Simulation summary

Sc3ZrC2Se2 (space group P3m1); r²SCAN; plasma frequency 2.83 eV; rms Fermi velocity 4.03 ×10⁵ m/s; resistivity times mean free path 25.7 ×10⁻¹⁶ Ω m²; lowest plasma frequency 0.64 eV; highest plasma frequency 3.43 eV; resistivity times mean free path along best axis 17.6 ×10⁻¹⁶ Ω m²